First-principles data

Within r2SCAN+rVV10, wurtzite Al0.75Sc0.25N with 2.08% Y on the cation sublattice (zero stress, one Al35Sc12YN48 special quasirandom structure (SQS)) (remark: not checked against measurements) is found to have an a-axis length of 3.233 Å and a cell length c of 5.016 Å.
Within PBE0-D3(BJ)//ωB97X-D3(BJ), gaseous Mo(CO)(NO)⁻ (singlet, anion of: carbonyl(nitrosyl)molybdenum) is found to have a ΔE_el (quintet − singlet) of 0.17 eV.
A C atom (in C9H24HfN3; bonded to 3 H and N; one of 3 alike) of the adsorbed product of the step O-H* + Hf(NEtMe)4 → O-Hf(NEtMe)3* + HNEtMe on α-cristobalite SiO2(101) surface with 4.9 single silanol groups per nm² (adsorption density 0.61 nm⁻²) was studied in r2SCAN ΔSCF on r2SCAN+rVV10 geometries (remark: not checked against measurements; the product may have lower forms), where its binding-energy offset of the C 1s photoemission line from that of C bonded to one N and 3 H in Hf(NMeEt)4 gas equals -0.19 eV, its initial-state contribution to the C 1s core-level shift relative to C bonded to 3 H and N in gas-phase Hf(NEtMe)4 equals 0.40 eV and its C 1s BE shift due to core-hole screening, relative to C coordinated by 3 H and N in gas-phase TEMAH equals -0.59 eV.
A fluorine–gallium defect pair (F_i–Ga_In) in bixbyite In2O3 (space group Ia-3) (charge q = -1, host site In (CN 6, d(In–O) = 2.18 Å)) was studied in DFT (r2SCAN), where its q_Bader(O) for one atom 3.2 Å from the defect center equals -1.29 e, its q_Bader(O) for one atom 3.4 Å from the defect center equals -1.29 e, its q_Bader(In) for one atom 3.4 Å from the defect center equals 1.97 e, its q_Bader(O) for one atom 3.7 Å from the defect center equals -1.28 e, its mean Bader charge on 2 O atoms at 4.0 Å from the defect centre equals -1.29 e and its q_Bader(In) for one atom 4.3 Å from the defect center equals 1.98 e.